- BeP₂ [#14]: HSE06 calculated band gap 1.72 eV